Calculated properties

- chlorinated monoclinic HfO₂(1̄11) (2.3 terminal Cl nm⁻², 6.9 bridging Cl nm⁻²), recoil ejection of HfCl3 from the surface, outward-normal kick to the whole HfCl₃ group incl. shared ligands, 4 Hf-O and 5 Cl-Hf bonds to the surface, Hf 2.16 Å below the highest atom, 1.31 nm² cell, 0 K, one trajectory, 17.21 eV recoil: r2SCAN molecular dynamics (remark: may be off, as the trajectory didn't conserve energy well) magnetic moment summed over the atomic spheres of the HfCl₃ at 160.53 fs 0.00 μB, magnetic moment summed over the atomic spheres of the HfCl₃ at 199.53 fs 0.00 μB, magnetic moment summed over the atomic spheres of the HfCl₃ at 238.53 fs 0.00 μB, magnetic moment summed over the atomic spheres of the HfCl₃ at 280.53 fs 0.00 μB, magnetic moment summed over the atomic spheres of the HfCl₃ at 325.53 fs 0.00 μB, magnetic moment summed over the atomic spheres of the HfCl₃ at 370.52 fs 0.15 μB